Crystal  Symmetry  System  Theory  Remark  Result
β-Ga2O3  C2/m  Li on Ga's site next to interstitial H  HSE06  -  association energy (energy released on pairing) for Fermi energy at mid-gap 1.42 eV; association energy (energy released on pairing) for Fermi energy at the conduction band edge 1.42 eV; association energy (energy released on pairing) for neutral pair from neutral constituents 3.98 eV
CrVO4-type VPO₄  Cmcm  (001) surface, outermost layer a half layer of V, subsurface O, from the bulk band edges  r2SCAN+U  -  IP 5.22 eV
GaAs  -  Se–Se defect pair (Se(As)–Se(As))  HSE06  -  association energy (energy released on pairing) for (Se(As)–Se(As))•• from Se(As)• + Se(As)• -0.28 eV
orthorhombic Ba₃Rh  Cmcm  -  r2SCAN+rVV10  -  interlayer spacing in the crystal 7.31 Å; minimum interatomic separation between neighbouring layers 4.61 Å
romarchite (SnO)  -  N–vacancy defect pair (N(O)–V(Sn))  r2SCAN  -  association energy (energy released on pairing) for (N(O)–V(Sn))′′′ from N(O)′ + V(Sn)′′ -1.09 eV
monoclinic HfO₂  -  F–S defect pair (F(O)–S(O))  HSE06  F_O–S_O(+7) is lower with its parts further apart; F_O–S_O(+7) may not be converged; F_O–S_O(+5) may not be converged; a level of F_O–S_O may be missing  transition level (7+/5+) above E_v 0.77 eV; transition level (7+/5+) below E_c 4.92 eV
orthorhombic HgCd₂S₃  Cmc2₁  missing Hg atom, at the chemical potential limit most favorable to the defect  r2SCAN+rVV10 with HSE06 band edges  further charges may be stable  formation energy (charge +4, Fermi level at VBM) 1.33 eV; formation energy (charge +2, Fermi level at VBM) 1.31 eV; formation energy (charge +1, Fermi level at VBM) 2.10 eV; formation energy (charge 0, Fermi level at VBM) 2.40 eV; formation energy (charge -1, Fermi level at VBM) 2.97 eV; formation energy (charge -2, Fermi level at VBM) 3.75 eV
monoclinic La₂W₃O₁₂  C2/c  (010) surface, outermost layer 4 O, subsurface 2 O, from the bulk band edges  r2SCAN  -  IP 7.79 eV